amorphous InGaZnO4 (a-InGaZnO4), Zn atom (bonded to 4 O; 3.55 Å from the defect) at an O vacancy holding one H (charge -1; as H on metal; the missing O was bonded to 2 Ga and 1 Zn; nearest metals Ga at 1.9 Å, Zn at 2.1 Å, Ga at 2.7 Å, Ga at 3.1 Å and Zn at 3.4 Å); r²SCAN (remark: not checked against measurements; a learned potential made the glass; it may ionize in a larger cell; metals trap two of the electrons, and in HSE06 such forms are almost never as stable as charge +1; without the cell's charged background, about 0.2 eV higher per unit of positive charge; with the core hole its sign may differ); Zn 1s BE shift (initial state only) vs. mean Zn BE of the defect-free film 0.21 eV; initial-state Zn 1s core-level shift (CLS) from the same atom's binding energy in the pristine structure 0.03 eV
one Cu atom adsorbed on the Ru(0001) slab with an applied equibiaxial tensile strain of 1.5%; transition-state theory on r2SCAN+rVV10 (remark: not checked against measurements); surface-diffusion hop rate per path, lowest-barrier direction, 25 °C 1e+10 s⁻¹; surface-diffusion hop rate per path, lowest-barrier direction, 100 °C 3.1e+10 s⁻¹; surface-diffusion hop rate per path, lowest-barrier direction, 250 °C 1e+11 s⁻¹
hydroxylated (101) face of α-cristobalite (SiO2) bearing 4.9 Q³ silanols per nm², etch step (*O)2SiF2 + NH3(g) → (*O)SiF2(NH2) + *OH (NH3 breaking the Si-O back bond; once the site has reacted with 1 HF), 1.63 nm² slab model; transition-state theory on HSE06-D3(BJ)//r2SCAN+rVV10 (remark: r2SCAN+rVV10 missed its lab check on barriers); log base 10 of the number of barrier crossings per second per open site from the gas at 250 °C and 1 Torr -5.6; log base 10 of the number of barrier crossings per second per open site from the gas at 600 °C and 1 Torr -2.5; log₁₀ of the surface reaction rate constant k (s⁻¹) from the adsorbed state at 25 °C -11.4; log₁₀ of the surface reaction rate constant k (s⁻¹) from the adsorbed state at 250 °C -1.4; log₁₀ of the surface reaction rate constant k (s⁻¹) from the adsorbed state at 600 °C 3.9
CSi (P6_3mc), Si-site vacancy at the core of the C-core basal 90° partial (Shockley type), 4H polytype, Burgers vector 1/3⟨1-100⟩, line along ⟨11-20⟩, glide plane (0001), core structure: glide set, with the single-period reconstruction, one defect per 12.3 Å of line; r²SCAN (remark: not checked against measurements; a neighbour fills the vacancy at the core or in the bulk); core-site defect level (+2/+1) above bulk Ev 0.83 eV; core-site defect level (+1/0) above bulk Ev 0.84 eV; Fermi level above the bulk VBM at which the defect in the bulk changes between charge states +2 and +1 0.93 eV; Fermi level above the bulk VBM at which the defect in the bulk changes between charge states +1 and -1 1.42 eV; Fermi level above the bulk VBM at which the defect in the bulk changes between charge states -1 and -2 2.01 eV; Fermi level above the bulk VBM at which the defect in the bulk changes between charge states -2 and -3 2.33 eV